Compound; Symmetry; Case; Method; Energy difference ΔE with respect to the unstrained lattice [meV/atom]; avg. in-plane stress (+ = tension) [GPa]
tetragonal Al2 As1 In1 P2; I-4m2, tetragonal; -1.5% equibiaxial strain in (001); GFN1-xTB (tight binding); 2.449; -1.173